Computed values

With r2SCAN, we obtain for P diffusion along the coincidence interface of Cu(111) with bcc Ta(110) (14:10 lattice match, 10.2° rotation, strains of 3.1% and -2.7% in Ta) (remark: this method missed its lab check; an idealized interface) a P_Cu–V_Cu pair migration barrier along [-101] of 1.22 eV, a P_Cu–V_Cu pair migration barrier along [1-21] of 1.22 eV, an E<sub>m</sub>(P_i) along [-101], interstitial or interstitialcy of 1.71 eV and an E<sub>m</sub>(P_i) along [1-21], interstitial or interstitialcy of 1.71 eV.